With HSE06 + spin-orbit coupling, we obtain for n-type conduction in rock-salt KI a (PF/τ)_max (300 K) of 2.3 ×10¹⁰ W/(m K² s), a (PF/τ)_max (600 K) of 6.5 ×10¹⁰ W/(m K² s) and a (PF/τ)_max (900 K) of 12 ×10¹⁰ W/(m K² s).
Calculations on hole transport in monoclinic Sr(IO3)2·H2O (C2/c, no. 15) with r²SCAN + spin-orbit coupling yield a (PF/τ)_max (300 K) of 8.2 ×10¹⁰ W/(m K² s), a (PF/τ)_max (600 K) of 13 ×10¹⁰ W/(m K² s) and a (PF/τ)_max (900 K) of 15 ×10¹⁰ W/(m K² s).
Calculations on holes in BaAgBiSe3 (P21/m) with r²SCAN + spin-orbit coupling (remark: The undoped crystal's own electrons and holes change the coefficient by 10 μV/K or more up to 10¹⁸ per cm³ at 600 K and up to 10¹⁹ at 900 K, and the second set's often at heavier doping and lower temperature too. Those values, of which some even have their sign reversed, hang on the gap, and on giving electrons and holes the same relaxation time. r2SCAN usually makes a gap too narrow. HSE06 gives these bands a gap of 1.00 eV) yield a (PF/τ)_max (300 K) of 8.9 ×10¹⁰ W/(m K² s), a (PF/τ)_max (600 K) of 12 ×10¹⁰ W/(m K² s) and a (PF/τ)_max (900 K) of 14 ×10¹⁰ W/(m K² s).
Calculations on electrons in Zr3Pd4Bi4 (I-42m) with HSE06 + spin-orbit coupling yield a peak relaxation-time-normalized power factor at 300 K with S at least 100 μV K⁻¹ in absolute value of 2.4 ×10¹⁰ W/(m K² s) and a peak relaxation-time-normalized power factor at 600 K with S at least 100 μV K⁻¹ in absolute value of 35 ×10¹⁰ W/(m K² s).
With r²SCAN + spin-orbit coupling, we obtain for hole transport in K2NiF4-type Ca2GeO4 a (PF/τ)_max (300 K) of 14 ×10¹⁰ W/(m K² s), a (PF/τ)_max (600 K) of 31 ×10¹⁰ W/(m K² s) and a (PF/τ)_max (900 K) of 44 ×10¹⁰ W/(m K² s).
With HSE06 + spin-orbit coupling, we obtain for electrons in CaHf(PO4)2 (C2/m) a peak relaxation-time-normalized power factor at 300 K with S at least 100 μV K⁻¹ in absolute value of 5.1 ×10¹⁰ W/(m K² s).
With r²SCAN + spin-orbit coupling, we obtain for hole transport in rhombohedral CaSeF6 (R-3, no. 148) a (PF/τ)_max (300 K) of 16 ×10¹⁰ W/(m K² s), a (PF/τ)_max (600 K) of 18 ×10¹⁰ W/(m K² s) and a (PF/τ)_max (900 K) of 15 ×10¹⁰ W/(m K² s).
Calculations on electrons in ZrSeS (P3m1) with r²SCAN + spin-orbit coupling (remark: The undoped crystal's own electrons and holes change the coefficient by 10 μV/K or more up to 10¹⁹ per cm³ at 900 K, and the second set's often at heavier doping and lower temperature too. Those values hang on the gap, and on giving electrons and holes the same relaxation time. r2SCAN usually makes a gap too narrow. HSE06 gives these bands a gap of 1.19 eV) yield a peak relaxation-time-normalized power factor at 300 K with S at least 100 μV K⁻¹ in absolute value of 22 ×10¹⁰ W/(m K² s).
With r²SCAN + spin-orbit coupling, we obtain for hole transport in rhombohedral MgZr(SO4)3 (R3c, no. 161) (remark: The holes are so heavy that they may hop rather than move in bands, which the calculation assumes) a (PF/τ)_max (300 K) of 3.8 ×10¹⁰ W/(m K² s), a (PF/τ)_max (600 K) of 5.2 ×10¹⁰ W/(m K² s) and a (PF/τ)_max (900 K) of 5.0 ×10¹⁰ W/(m K² s).
With r²SCAN + spin-orbit coupling, we obtain for n-type conduction in orthorhombic BaCaTaN3 (Cmcm, no. 63) a (PF/τ)_max (300 K) of 7.5 ×10¹⁰ W/(m K² s), a (PF/τ)_max (600 K) of 21 ×10¹⁰ W/(m K² s) and a (PF/τ)_max (900 K) of 39 ×10¹⁰ W/(m K² s).
With r²SCAN + spin-orbit coupling, we obtain for n-type conduction in monoclinic IrSi3P3 (P21, no. 4) a (PF/τ)_max (300 K) of 13 ×10¹⁰ W/(m K² s), a (PF/τ)_max (600 K) of 30 ×10¹⁰ W/(m K² s) and a (PF/τ)_max (900 K) of 38 ×10¹⁰ W/(m K² s).
Calculations on hole transport in orthorhombic Ba2SrO3 (Fddd, no. 70) with HSE06 + spin-orbit coupling yield a (PF/τ)_max (300 K) of 42 ×10¹⁰ W/(m K² s), a (PF/τ)_max (600 K) of 58 ×10¹⁰ W/(m K² s) and a (PF/τ)_max (900 K) of 65 ×10¹⁰ W/(m K² s).